Simulation summary

PdInSb (space group F-43m); r2SCAN; states at Fermi level with spin-orbit coupling: 0.33 per eV per atom
Hf₃Ti₂In (space group Cmmm); r2SCAN; states at Fermi level with spin-orbit coupling: 0.70 per eV per atom
Sc₂Mg₂PtAuZn₂ (space group P-4m2); r2SCAN; states at Fermi level with spin-orbit coupling: 0.49 per eV per atom
ReTc (space group P-6m2); r2SCAN; states at Fermi level with spin-orbit coupling: 0.78 per eV per atom
TiRuPtCu (space group Pmmm); r2SCAN; states at Fermi level with spin-orbit coupling: 0.69 per eV per atom; cohesive energy with spin-orbit coupling: 5.47 eV/atom
Pd₂SnTe (space group P2₁/c); r2SCAN; states at Fermi level with spin-orbit coupling: 0.33 per eV per atom
NiRuPt₆ (space group C2/m); r2SCAN; states at Fermi level with spin-orbit coupling: 1.13 per eV per atom; cohesive energy with spin-orbit coupling: 5.21 eV/atom
Ag3OsI2Br6 (space group C2/m); r2SCAN+rVV10; states at Fermi level with spin-orbit coupling: 0.33 per eV per atom